Within r2SCAN, PdSi3Y2 in Fmmm, no. 69 is found to have a plasma frequency ωp of 3.29 eV, an rms electron group velocity at EF of 4.32 ×10⁵ m/s, a λ × ρ0 of 20.6 ×10⁻¹⁶ Ω m², a lowest plasma frequency ωp of 3.14 eV, a max. plasma freq. of 3.53 eV and a ρλ product along the best axis of 17.8 ×10⁻¹⁶ Ω m².
Co3Cu2Ho in P6/mmm, no. 191 was studied in r2SCAN, where its plasma frequency ωp equals 3.37 eV, its rms electron group velocity at EF equals 3.78 ×10⁵ m/s, its λ × ρ0 equals 17.7 ×10⁻¹⁶ Ω m², its lowest plasma frequency ωp equals 3.24 eV, its max. plasma freq. equals 3.43 eV and its ρλ product along the best axis equals 16.1 ×10⁻¹⁶ Ω m².
AgBi2Sr in P4/nmm, no. 129 was studied in r2SCAN+rVV10, where its plasma frequency ωp equals 4.32 eV, its rms electron group velocity at EF equals 6.09 ×10⁵ m/s, its λ × ρ0 equals 18.2 ×10⁻¹⁶ Ω m², its lowest plasma frequency ωp equals 2.99 eV, its max. plasma freq. equals 4.85 eV and its ρλ product along the best axis equals 15.4 ×10⁻¹⁶ Ω m².
CoGe2Np in Cmcm, no. 63 was studied in r2SCAN, where its plasma frequency ωp equals 3.00 eV, its rms electron group velocity at EF equals 3.26 ×10⁵ m/s, its λ × ρ0 equals 19.1 ×10⁻¹⁶ Ω m², its lowest plasma frequency ωp equals 1.89 eV, its max. plasma freq. equals 4.03 eV and its ρλ product along the best axis equals 11.1 ×10⁻¹⁶ Ω m².
V4CrNi in P4/mmm was studied in r2SCAN, where its plasma frequency ωp equals 3.41 eV, its rms electron group velocity at EF equals 2.48 ×10⁵ m/s, its λ × ρ0 equals 12.1 ×10⁻¹⁶ Ω m², its lowest plasma frequency ωp equals 3.11 eV, its max. plasma freq. equals 3.55 eV and its ρλ product along the best axis equals 11.5 ×10⁻¹⁶ Ω m².
CaGeIrZn in R3m, no. 160 was studied in r2SCAN, where its plasma frequency ωp equals 4.77 eV, its rms electron group velocity at EF equals 7.05 ×10⁵ m/s, its λ × ρ0 equals 16.8 ×10⁻¹⁶ Ω m², its lowest plasma frequency ωp equals 1.49 eV, its max. plasma freq. equals 5.74 eV and its ρλ product along the best axis equals 11.8 ×10⁻¹⁶ Ω m².
Ca6CuIn3 in P21/m, no. 11 was studied in r2SCAN, where its plasma frequency ωp equals 1.59 eV, its rms electron group velocity at EF equals 2.73 ×10⁵ m/s, its λ × ρ0 equals 56.9 ×10⁻¹⁶ Ω m², its lowest plasma frequency ωp equals 1.15 eV, its max. plasma freq. equals 2.18 eV and its ρλ product along the best axis equals 32.3 ×10⁻¹⁶ Ω m².
Al3CuNi2Zr3 in P-62m, no. 189 was studied in r2SCAN, where its plasma frequency ωp equals 2.76 eV, its rms electron group velocity at EF equals 3.14 ×10⁵ m/s, its λ × ρ0 equals 22.7 ×10⁻¹⁶ Ω m², its lowest plasma frequency ωp equals 1.44 eV, its max. plasma freq. equals 4.33 eV and its ρλ product along the best axis equals 9.96 ×10⁻¹⁶ Ω m².
Within r2SCAN, CInNbTi in P-6m2, no. 187 is found to have a plasma frequency ωp of 2.92 eV, an rms electron group velocity at EF of 3.80 ×10⁵ m/s, a λ × ρ0 of 24.6 ×10⁻¹⁶ Ω m², a lowest plasma frequency ωp of 2.16 eV, a max. plasma freq. of 3.23 eV and a ρλ product along the best axis of 21.1 ×10⁻¹⁶ Ω m².
Within r2SCAN, Ge3In6Ni5Y7 in P-6, no. 174 is found to have a plasma frequency ωp of 2.39 eV, an rms electron group velocity at EF of 3.62 ×10⁵ m/s, a λ × ρ0 of 33.3 ×10⁻¹⁶ Ω m², a lowest plasma frequency ωp of 1.18 eV, a max. plasma freq. of 3.79 eV and a ρλ product along the best axis of 13.7 ×10⁻¹⁶ Ω m².
Within r2SCAN, Hf6N5 in C2/m, no. 12 is found to have a plasma frequency ωp of 3.99 eV, an rms electron group velocity at EF of 4.81 ×10⁵ m/s, a λ × ρ0 of 15.9 ×10⁻¹⁶ Ω m², a lowest plasma frequency ωp of 3.46 eV, a max. plasma freq. of 4.27 eV and a ρλ product along the best axis of 14.3 ×10⁻¹⁶ Ω m².
Al2Cu4MnSc in P4/mmm, no. 123 was studied in r2SCAN, where its plasma frequency ωp equals 4.78 eV, its rms electron group velocity at EF equals 6.23 ×10⁵ m/s, its λ × ρ0 equals 14.3 ×10⁻¹⁶ Ω m², its lowest plasma frequency ωp equals 4.29 eV, its max. plasma freq. equals 5.01 eV and its ρλ product along the best axis equals 13.4 ×10⁻¹⁶ Ω m².
CoO6PtRu in P-31c, no. 163 was studied in r2SCAN+U, where its plasma frequency ωp equals 1.52 eV, its rms electron group velocity at EF equals 1.41 ×10⁵ m/s, its λ × ρ0 equals 33.0 ×10⁻¹⁶ Ω m², its lowest plasma frequency ωp equals 1.35 eV, its max. plasma freq. equals 1.80 eV and its ρλ product along the best axis equals 23.5 ×10⁻¹⁶ Ω m².
Within r2SCAN, Ge2IrSc3Zn3 in P-62m, no. 189 is found to have a plasma frequency ωp of 3.13 eV, an rms electron group velocity at EF of 3.65 ×10⁵ m/s, a λ × ρ0 of 20.2 ×10⁻¹⁶ Ω m², a lowest plasma frequency ωp of 3.10 eV, a max. plasma freq. of 3.18 eV and a ρλ product along the best axis of 19.8 ×10⁻¹⁶ Ω m².
Within r2SCAN, MgNiZn in I4mm is found to have a plasma frequency ωp of 6.01 eV, an rms electron group velocity at EF of 6.68 ×10⁵ m/s, a λ × ρ0 of 9.34 ×10⁻¹⁶ Ω m², a lowest plasma frequency ωp of 5.64 eV, a max. plasma freq. of 6.19 eV and a ρλ product along the best axis of 8.34 ×10⁻¹⁶ Ω m².
Within r2SCAN, La2MgAl7 in P-4m2 is found to have a plasma frequency ωp of 3.98 eV, an rms electron group velocity at EF of 4.75 ×10⁵ m/s, a λ × ρ0 of 16.2 ×10⁻¹⁶ Ω m², a lowest plasma frequency ωp of 3.75 eV, a max. plasma freq. of 4.41 eV and a ρλ product along the best axis of 12.9 ×10⁻¹⁶ Ω m².
Ba5P2 in C2/c, no. 15 was studied in r2SCAN+rVV10, where its plasma frequency ωp equals 1.05 eV, its rms electron group velocity at EF equals 1.76 ×10⁵ m/s, its λ × ρ0 equals 85.8 ×10⁻¹⁶ Ω m², its lowest plasma frequency ωp equals 0.85 eV, its max. plasma freq. equals 1.28 eV and its ρλ product along the best axis equals 63.4 ×10⁻¹⁶ Ω m².
Within r2SCAN+rVV10, F6Hg3Re in C2/m, no. 12 is found to have a plasma frequency ωp of 4.86 eV, an rms electron group velocity at EF of 9.42 ×10⁵ m/s, a λ × ρ0 of 24.2 ×10⁻¹⁶ Ω m², a lowest plasma frequency ωp of 0.47 eV, a max. plasma freq. of 5.96 eV and a ρλ product along the best axis of 16.2 ×10⁻¹⁶ Ω m².
Within r2SCAN, TiNi4Ir in F-43m is found to have a plasma frequency ωp of 2.87 eV, an rms electron group velocity at EF of 2.21 ×10⁵ m/s, a λ × ρ0 of 14.6 ×10⁻¹⁶ Ω m² and a spin polarisation of the current of 14 %.
Within r2SCAN, Ta4CuSi in I422 is found to have a plasma frequency ωp of 3.45 eV, an rms electron group velocity at EF of 3.71 ×10⁵ m/s, a λ × ρ0 of 16.3 ×10⁻¹⁶ Ω m², a lowest plasma frequency ωp of 2.79 eV, a max. plasma freq. of 4.50 eV and a ρλ product along the best axis of 9.45 ×10⁻¹⁶ Ω m².
Ba2Si2Zn in C2/m, no. 12 was studied in r2SCAN, where its plasma frequency ωp equals 1.69 eV, its rms electron group velocity at EF equals 2.36 ×10⁵ m/s, its λ × ρ0 equals 46.4 ×10⁻¹⁶ Ω m², its lowest plasma frequency ωp equals 1.21 eV, its max. plasma freq. equals 2.08 eV and its ρλ product along the best axis equals 34.6 ×10⁻¹⁶ Ω m².
CoGaSc3 in Fmmm, no. 69 was studied in r2SCAN, where its plasma frequency ωp equals 2.10 eV, its rms electron group velocity at EF equals 2.07 ×10⁵ m/s, its λ × ρ0 equals 26.2 ×10⁻¹⁶ Ω m², its lowest plasma frequency ωp equals 1.75 eV, its max. plasma freq. equals 2.62 eV and its ρλ product along the best axis equals 18.7 ×10⁻¹⁶ Ω m².
Li3Pu3VS8 in R-3m was studied in r2SCAN, where its plasma frequency ωp equals 0.31 eV, its rms electron group velocity at EF equals 0.43 ×10⁵ m/s, its λ × ρ0 equals 277 ×10⁻¹⁶ Ω m², its lowest plasma frequency ωp equals 0.09 eV, its max. plasma freq. equals 0.38 eV and its ρλ product along the best axis equals 198 ×10⁻¹⁶ Ω m².
Mn2Pd6Pt in C2/m, no. 12 was studied in r2SCAN, where its plasma frequency ωp equals 3.38 eV, its rms electron group velocity at EF equals 2.57 ×10⁵ m/s, its λ × ρ0 equals 13.7 ×10⁻¹⁶ Ω m², its lowest plasma frequency ωp equals 3.05 eV, its max. plasma freq. equals 3.58 eV and its ρλ product along the best axis equals 12.3 ×10⁻¹⁶ Ω m².
Within r2SCAN, OPd2Y4 in P21/m, no. 11 is found to have a plasma frequency ωp of 2.10 eV, an rms electron group velocity at EF of 2.33 ×10⁵ m/s, a λ × ρ0 of 28.4 ×10⁻¹⁶ Ω m², a lowest plasma frequency ωp of 1.69 eV, a max. plasma freq. of 2.36 eV and a ρλ product along the best axis of 22.5 ×10⁻¹⁶ Ω m².
Within r2SCAN, Al9Ir4Sc11 in Cmmm, no. 65 is found to have a plasma frequency ωp of 2.68 eV, an rms electron group velocity at EF of 3.46 ×10⁵ m/s, a λ × ρ0 of 27.3 ×10⁻¹⁶ Ω m², a lowest plasma frequency ωp of 1.62 eV, a max. plasma freq. of 3.78 eV and a ρλ product along the best axis of 16.7 ×10⁻¹⁶ Ω m².
Within r2SCAN, Ba3SrPt3 in R-3 is found to have a plasma frequency ωp of 1.78 eV, an rms electron group velocity at EF of 3.10 ×10⁵ m/s, a λ × ρ0 of 51.1 ×10⁻¹⁶ Ω m², a lowest plasma frequency ωp of 1.44 eV, a max. plasma freq. of 1.93 eV and a ρλ product along the best axis of 44.5 ×10⁻¹⁶ Ω m².
Within r2SCAN, La2NiPt4As3 in P-4m2 is found to have a plasma frequency ωp of 2.58 eV, an rms electron group velocity at EF of 2.80 ×10⁵ m/s, a λ × ρ0 of 22.6 ×10⁻¹⁶ Ω m², a lowest plasma frequency ωp of 1.23 eV, a max. plasma freq. of 3.04 eV and a ρλ product along the best axis of 16.4 ×10⁻¹⁶ Ω m².
BiLa5Sn2 in I4/mcm, no. 140 was studied in r2SCAN, where its plasma frequency ωp equals 1.58 eV, its rms electron group velocity at EF equals 2.31 ×10⁵ m/s, its λ × ρ0 equals 49.0 ×10⁻¹⁶ Ω m², its lowest plasma frequency ωp equals 1.18 eV, its max. plasma freq. equals 1.74 eV and its ρλ product along the best axis equals 41.0 ×10⁻¹⁶ Ω m².
Within r2SCAN, Mg4Pd4Sc3 in Immm, no. 71 is found to have a plasma frequency ωp of 4.03 eV, an rms electron group velocity at EF of 4.71 ×10⁵ m/s, a λ × ρ0 of 15.5 ×10⁻¹⁶ Ω m², a lowest plasma frequency ωp of 3.90 eV, a max. plasma freq. of 4.26 eV and a ρλ product along the best axis of 13.7 ×10⁻¹⁶ Ω m².
B4Ir3La2Pd2 in Fmmm, no. 69 was studied in r2SCAN, where its plasma frequency ωp equals 3.08 eV, its rms electron group velocity at EF equals 3.66 ×10⁵ m/s, its λ × ρ0 equals 20.6 ×10⁻¹⁶ Ω m², its lowest plasma frequency ωp equals 2.50 eV, its max. plasma freq. equals 3.49 eV and its ρλ product along the best axis equals 16.3 ×10⁻¹⁶ Ω m².
Ta6Ni16Ge7 in Fm-3m was studied in r2SCAN, where its plasma frequency ωp equals 1.82 eV, its rms electron group velocity at EF equals 1.65 ×10⁵ m/s and its λ × ρ0 equals 28.8 ×10⁻¹⁶ Ω m².